Computed values

| compound | method | interfacial distance [Å] |
|---|---|---|
| V(110)/Al2O3(01−12) (corundum type) | r2SCAN+rVV10 | 1.85 |
| Cu3Au(111) on ReO3(110) (rhenium trioxide structure) | r2SCAN+rVV10 | 1.33 |
| Pb(001)/SiC(110) (zinc blende type) | r2SCAN+rVV10 | 2.09 |
| CuZn(110)/scheelite-type PbWO4(001) | r2SCAN+rVV10 | 2.46 |
| Ru(0001) on HfO2(110) (polar orthorhombic hafnia structure) | r2SCAN+rVV10 | 2.08 |
| Au(111)/antifluorite-type Na2O(110) | r2SCAN+rVV10 | 2.46 |
| Rh(001)/Si-terminated W5Si3-type W5Si3(110) | r2SCAN+rVV10 | 1.15 |
| In(101) on Y2Si2O7(110) (thortveitite structure) | r2SCAN+rVV10 | 2.56 |
| Sn(100)/rhombohedral perovskite-type LaAlO3(10−10) | r2SCAN+rVV10 | 2.22 |
| Ba(110)/rock salt-type KBr(001) | r2SCAN+rVV10 | 3.51 |
| Al3Sc(111) on HfGeO4(001) (scheelite structure) | r2SCAN+rVV10 | 1.11 |
| Sc(0001)/calcium hexaboride-type YB6(111) | r2SCAN+rVV10 | 1.66 |
| TiAl(101)/C(0001) (graphite type) | r2SCAN+rVV10 | 2.32 |
| Ni(001) on HfO2(100) (polar orthorhombic hafnia structure) | r2SCAN+rVV10 | 1.53 |
| Ga(010) on TaN(110) (rock salt structure) | r2SCAN+rVV10 | 2.10 |
| Ce(001) on VN(001) (rock salt structure) | r2SCAN+rVV10 | 2.28 |